Computed values

tetragonal Mn$_2$Au$_9$Ag (P4/mmm), neutral Mn$_{Au}$ center (site 1 of 4), 24-atom cell / PBEsol (remark: not the ground state) / electronic DOS in a window of about ±0.4 eV centered on the Fermi energy: 0.457 states/eV per atom / DOS spin polarization near E$_F$: -38.69 % / net spin magnetisation per cell: 21.99 μB / largest atomic spin magnetic moment: 4.191 μB
tetragonal YbRhIn$_5$ (P4/mmm) / optPBE-vdW (remark: doubtful) / electronic DOS in a window of about ±0.4 eV centered on the Fermi energy: 0.409 states/eV per atom
orthorhombic MgZnTe$_2$ (Pna2$_1$), (0 1 0)-oriented surface, 8.9 Å film / PBEsol / computed band gap: 2.41 eV
tetragonal Pd$_5$InSe (P4/mmm), Te$_{Se}$ center, 1 in 4 / PBEsol / ΔE$_{sub}$: -0.09 eV